Computed values

Q: What does rigid-ion Morse (force field) give for Zn2SnGeO6 [R3]?
A: The shear sound speed (polycrystalline) is 3.294 km/s and the Debye temperature ΘD from the average sound velocity is 501.7 K.

Q: What does MACE-MPA-0 (machine-learned potential) give for RbCdHg3As3 [Pmm2] (remark: doubtful: it relaxed to a cell whose proportions differ from the given one's by over 8%)?
A: The shear sound speed (polycrystalline) is 0.961 km/s and the Debye temperature ΘD from the average sound velocity is 106.6 K.

Q: What does PBE give for orthorhombic CsAlSO [Imma, No. 74]?
A: The shear sound speed (polycrystalline) is 2.745 km/s and the Debye temperature ΘD from the average sound velocity is 313.3 K.

Q: What does PET-MAD-S 1.6 (machine-learned potential) give for cubic Li4Zn4SbP3 [P-43m, No. 215]?
A: The shear sound speed (polycrystalline) is 3.377 km/s and the Debye temperature ΘD from the average sound velocity is 432.5 K.

Task: estimate the PET-OMat-S (machine-learned potential) result for orthorhombic Na3LiBr2Cl2 [Cmm2, No. 35].
Answer: shear sound speed (polycrystalline) 1.310 km/s and Debye temperature ΘD from the average sound velocity 141.4 K

Q: What does MACE-MPA-0 (machine-learned potential) give for monoclinic magnesium cadmium zinc oxide (MgCdZn3O5) [Cm, No. 8]?
A: The shear sound speed (polycrystalline) is 2.611 km/s and the Debye temperature ΘD from the average sound velocity is 370.6 K.

Q: What does PET-OMat-S (machine-learned potential) give for trigonal Al4GaB7N12 [P3m1, No. 156]?
A: The shear sound speed (polycrystalline) is 6.688 km/s and the Debye temperature ΘD from the average sound velocity is 1105 K.

Task: estimate the PET-OMat-S (machine-learned potential) result for triclinic HfZr2Si3N8 [P1, No. 1].
Answer: shear sound speed (polycrystalline) 3.667 km/s and Debye temperature ΘD from the average sound velocity 532.4 K

Task: estimate the GFN1-xTB (tight binding) result for monoclinic aluminum indium gallium arsenide (AlInGaAs3) [Cc, No. 9].
Answer: shear sound speed (polycrystalline) 2.071 km/s and Debye temperature ΘD from the average sound velocity 241.0 K

Q: What does SevenNet-l3i5+D3(BJ) (machine-learned potential) give for monoclinic magnesium zinc cadmium oxide (MgZn2CdO4) [Pm, No. 6]?
A: The shear sound speed (polycrystalline) is 2.466 km/s and the Debye temperature ΘD from the average sound velocity is 351.2 K.

Task: estimate the MACE-MPA-0 (machine-learned potential) result for orthorhombic PtPdRu2Ni2Si3 [Amm2, No. 38].
Answer: shear sound speed (polycrystalline) 2.700 km/s and Debye temperature ΘD from the average sound velocity 384.6 K

Q: What does MACE-MPA-0+D3(BJ) (machine-learned potential) give for monoclinic In4HfGeSi2O14 [Cm, No. 8]?
A: The shear sound speed (polycrystalline) is 2.835 km/s and the Debye temperature ΘD from the average sound velocity is 400.1 K.